compound; space group; system; method; calculated largest energy gap near the Fermi level [eV]; calculated occupied-unoccupied gap [eV]; expt.
chalcopyrite CuAlS2; -; P substituting for Al, 1 out of 8; TM; 1.145; 1.145; undoped CuAlS2 (I-42d): band gap 3.4 eV
Br1 Cl2 Nb1 O1; No. 5; neutral O monovacancy, 30 atoms per supercell; vdW-DF-cx; 1.934; 0.000; -